crystal & case & theory & remark & E$_{B}$(N 1s) (adsorbate-free surface E$_{vac}$ = 0, calibrated to one experimental line) [eV] \\
\hline
fluorinated monoclinic HfO2(-111), with 18.3 F per nm² & N atom (bonded to 2 C and Hf, and to Hf of the surface; N-C 1.48 to 1.49 Å, N-Hf 2.35 Å, N-surface Hf 2.16 Å) of intact adsorbed Hf(NMe2)4, coverage 0.76 per nm² & HSE06 ΔSCF on r2SCAN+rVV10 geometries & its lab check passed, but had no case like this; the surface is metastable, as it has a lower form; a bond of the surface opens & 405.61 \\